crystal & case & theory & remark & thermochemical threshold at 0 K [eV] \\
\hline
gas-phase dissociative electron attachment e⁻ + Ge(OH)(dmap) → Ge(OH) + dmap⁻ & dmap: 1-dimethylamino-2-propoxo & B2GP-PLYP-D3(BJ)//ωB97X-D3(BJ) & not checked against measurements & 2.77 \\
the gas-phase dissociative ionization e⁻ + InCl2(dmae) → InCl(dmae)⁺ + Cl + 2 e⁻ & dmae: 2-dimethylaminoethoxo & r2SCAN-D4//ωB97X-D3(BJ) & not checked against measurements & 10.56 \\
the gas-phase dissociative ionization e⁻ + PdI2 → PdI⁺ + I + 2 e⁻ & - & CCSD(T)//ωB97X-D3(BJ) & not checked against measurements; includes a large, rough spin-orbit shift; a ground state's spin is unsure & 10.39 \\
dissociative electron ionisation of isolated MnBr(CO) (products: MnBr, CO⁺, 2 e⁻) & - & r2SCAN-D4//ωB97X-D3(BJ) & not checked against measurements & 14.79 \\
gas-phase dissociative ionization e⁻ + Se(iPr) → Se⁺ + iPr + 2 e⁻ & - & ωB97M-V//ωB97X-D3(BJ) & not checked against measurements & 12.24 \\
the gas-phase dissociative ionization e⁻ + InMe(OH) → InMe + OH⁺ + 2 e⁻ & - & PBE0-D3(BJ)//ωB97X-D3(BJ) & not checked against measurements & 15.38 \\
the gas-phase dissociative ionization e⁻ + CH2FO → CH2F⁺ + O + 2 e⁻ & parent molecule: fluoromethoxy radical & PBE0-D3(BJ)//ωB97X-D3(BJ) & not checked against measurements & 13.57 \\
formation of the MoO⁺/S⁻ ion pair in electron collisions with free MoOS molecules & - & CCSD(T)//ωB97X-D3(BJ) & not checked against measurements; some of this molecule's thresholds have a large triples correction; a ground state's spin is unsure & 10.20 \\
formation of the CHFCN⁺/F⁻ ion pair in electron collisions with free CHF2CN molecules & parent molecule: difluoroacetonitrile & r2SCAN-D4//ωB97X-D3(BJ) & not checked against measurements & 10.99 \\
the gas-phase dissociative electron attachment e⁻ + SiFBrI → SiFBr + I⁻ & - & r2SCAN-D4//ωB97X-D3(BJ) & not checked against measurements & -1.36 \\
fragmentation of a free InBr molecule into atomic indium and the Br⁻ anion upon electron capture & - & PBE0-D3(BJ)//ωB97X-D3(BJ) & not checked against measurements & 0.60 \\
gas-phase dissociative electron attachment e⁻ + GeMeBr3 → GeMeBr2⁻ + Br & - & PBE0-D3(BJ)//ωB97X-D3(BJ) & not checked against measurements & 0.45 \\
ion-pair production in the gas phase (e + HfCl(OH)3 → HfCl(OH)2⁺ + OH⁻ + e) & - & ωB97M-V//ωB97X-D3(BJ) & not checked against measurements & 10.87 \\
gas-phase ion-pair formation e⁻ + InMe2(NSi2H6) → InMe2⁺ + NSi2H6⁻ + e⁻ & - & PBE0-D3(BJ)//ωB97X-D3(BJ) & not checked against measurements & 6.50 \\
the gas-phase ion-pair formation e⁻ + MoMe3 → MoMe2⁺ + CH3⁻ + e⁻ & - & ωB97M-V//ωB97X-D3(BJ) & not checked against measurements & 9.76 \\
gas-phase dissociative electron attachment e⁻ + SnMe2(NH2)2 → SnMe2(NH2) + NH2⁻ & - & CCSD(T)//ωB97X-D3(BJ) & not checked against measurements & 2.56 \\
the gas-phase dissociative ionization e⁻ + SnF3Br → SnF3 + Br⁺ + 2 e⁻ & - & PBE0-D3(BJ)//ωB97X-D3(BJ) & not checked against measurements & 14.76 \\
gas-phase DEA pathway of AlCl(AsH3) with AlCl⁻ as the ionic fragment and AsH3 as the neutral fragment & - & ωB97M-V//ωB97X-D3(BJ) & not checked against measurements & 0.06 \\
dissociative ionization of gas-phase SiF3(NH3) by electron impact to give SiF2(NH3)⁺ + F + 2e⁻ & - & ωB97M-V//ωB97X-D3(BJ) & not checked against measurements & 12.24 \\
gas-phase dissociative electron attachment e⁻ + Mo(NtBu)(OH) → Mo(OH) + NtBu⁻ & - & PBE0-D3(BJ)//ωB97X-D3(BJ) & not checked against measurements & 4.50 \\
dissociative (e,2e) reaction of gas-phase BCl3(NH3) leading to neutral BCl2(NH3) and the Cl⁺ ion & - & ωB97M-V//ωB97X-D3(BJ) & not checked against measurements & 18.07 \\
gas-phase dissociative electron attachment e⁻ + GeH2(iPr) → GeH2 + iPr⁻ & - & PBE0-D3(BJ)//ωB97X-D3(BJ) & not checked against measurements & 2.30 \\
dissociative ionization of gas-phase MoBr4 by electron impact to give MoBr3⁺ + Br + 2e⁻ & - & PBE0-D3(BJ)//ωB97X-D3(BJ) & not checked against measurements & 11.53 \\
the gas-phase dissociative electron attachment e⁻ + CF2=CH → CF2C + H⁻ & parent molecule: 2,2-difluorovinyl radical & r2SCAN-D4//ωB97X-D3(BJ) & not checked against measurements & 4.03 \\
the gas-phase dissociative ionization e⁻ + IrCl(PF3)2 → Ir(PF3)2 + Cl⁺ + 2 e⁻ & - & PBE0-D3(BJ)//ωB97X-D3(BJ) & not checked against measurements & 17.42 \\
dipolar dissociation (DD) channel e + SnHI2 → H⁻ + [SnI2]⁺ + e (gas phase, rearranged cation) & - & ωB97M-V//ωB97X-D3(BJ) & not checked against measurements & 9.23 \\
gas-phase dissociative ionization e⁻ + Me2NNH2 → CH3N(CH2)NH2 + H⁺ + 2 e⁻ & parent molecule: 1,1-dimethylhydrazine & ωB97M-V//ωB97X-D3(BJ) & - & 17.36 \\
gas-phase dissociative electron attachment e⁻ + Si(NMe2)2 → Si(NMe2) + NMe2⁻ & - & r2SCAN-D4//ωB97X-D3(BJ) & not checked against measurements & 2.86 \\
the gas-phase dissociative ionization e⁻ + Pb(OH) → Pb⁺ + OH + 2 e⁻ & - & ωB97M-V//ωB97X-D3(BJ) & not checked against measurements & 9.76 \\
dissociative ionization of gas-phase SnCl2I2 by electron impact to give SnCl2I⁺ + I + 2e⁻ & - & r2SCAN-D4//ωB97X-D3(BJ) & not checked against measurements & 10.64 \\
the gas-phase dissociative ionization e⁻ + SnH2(thf) → SnH2⁺ (as loosely held pieces) + THF + 2 e⁻ & thf: tetrahydrofuran & B2GP-PLYP-D3(BJ)//ωB97X-D3(BJ) & not checked against measurements & 8.38 \\
reaction GaClBr2(g) + e⁻ → GaBr2(g) + Cl⁻(g) & - & r2SCAN-D4//ωB97X-D3(BJ) & not checked against measurements & 0.43 \\